a free-standing (001) slab of polar orthorhombic (Pca21) Hf0.5Zr0.5O2 with 6 cation layers (polar along c, Hf and Zr ordered in alternate layers, positive face with 1 adsorbed H2O minus 1 H⁺, negative face with 1 adsorbed H2O plus 1 H⁺, all per 26 Å²) was studied in LDA on r²SCAN+rVV10 geometries (remark: not checked against measurements; sensitive to the arrangement of H), where its vacuum level at the polarization's positive face minus that at its negative face equals 1.16 eV.
Within LDA on r²SCAN+rVV10 geometries, a free-standing (111) slab of polar orthorhombic (Pca21) ZrO2 with 5 cation layers (top and bottom surfaces each with 5 adsorbed H2O per 46 Å² cell, polar direction c) (remark: not checked against measurements; some molecules are loosely bound and turn easily; sensitive to the arrangement of H) is found to have a vacuum level at the polarization's positive face minus that at its negative face of -1.90 eV.
a free-standing (111) slab of polar orthorhombic (Pca21) HfO2 with 2 cation layers (P ∥ c, OH⁻(ads) on the P+ face and H⁺(ads) on the P− face, 1 of each per 45 Å² cell) was studied in r²SCAN+rVV10 (remark: not checked against measurements; sensitive to the arrangement of H), where its vacuum level at the polarization's positive face minus that at its negative face equals 0.77 eV and its change in ionisation energy from the bare film (from the bulk band edge, mean of both faces) equals -0.38 eV.